Calculated properties

BiScIn₂S₆ (P2₁/m) by r2SCAN+rVV10 -> electrons per atom (filled shells, Bi 6s) 1.9, band centre from the valence band top (filled shells, Bi 6s) -9.86 eV, electrons per atom (filled shells, Bi 6p) 2.1, electrons per atom (filled shells, Sc 3d) 1.6, electrons per atom (filled shells, In 5s) 0.9, band centre from the valence band top (filled shells, In 5s) -6.01 eV
Sr₂CaIrO₆ (I4/m) by r2SCAN -> energy of formation -2.35 eV/atom
HfTi₄Mn₅ (P4/mmm) by r2SCAN -> shear modulus 48.6 GPa, Young's modulus 120 GPa, Poisson ratio 0.24, density 7.13 g/cm³, hydrostatic bulk modulus 75.8 GPa, universal anisotropy index 0.17
SrCa₂ZnF₈ (P2/m) by r2SCAN -> energy above hull 68 meV/atom, cohesive energy 4.97 eV/atom, density 3.98 g/cm³
Y₂Mg (Cmcm) by r2SCAN -> bulk modulus 42 GPa
Ti₆SnSb (Pm-3) by r2SCAN -> field gradient Vzz (Ti) 1.26 ×10²¹ V/m², field gradient's asymmetry (Ti) 0.63, quadrupole coupling size (Ti) 7.52 MHz, highest NQR line (Ti) 1.54 MHz, field gradient Vzz (Sn) 0.00 ×10²¹ V/m², field gradient Vzz (Sb) 0.00 ×10²¹ V/m²
HfZrCu₂Ga₂ (P-6m2) by r2SCAN -> volume 16.3 Å³/atom
LiBaPaSe₃ (P2₁/m) by r2SCAN+rVV10 -> nearest neighbours (Li–Se) 2.50 Å, nearest neighbours (Pa–Se) 2.92 Å, nearest neighbours (Ba–Se) 3.24 Å
Sc₃MgIn₄ (I4/mmm) by r2SCAN -> log moment slope with log volume 0.57, hydrostatic bulk modulus 67.6 GPa
TcCl₂F₂ (Immm) by r2SCAN+rVV10 -> mean Bader basin volume (Tc) 11.3 Å³, mean Bader basin volume (Cl) 23.1 Å³, mean Bader basin volume (F) 14.5 Å³
Ti₄GaAlC₂ (P-6m2) by r2SCAN -> mean Bader basin volume (Ti) 9.9 Å³, mean Bader basin volume (Ga) 22.0 Å³, mean Bader basin volume (Al) 22.5 Å³, mean Bader basin volume (C) 13.0 Å³
FeTi(PO4)2 (P1) by r2SCAN+U -> elastic constant (C44) 52.0 GPa, elastic constant (C55) 46.7 GPa, elastic constant (C66) 46.0 GPa, elastic constant (C14) 7.2 GPa, elastic constant (C15) -3.0 GPa, elastic constant (C16) 0.8 GPa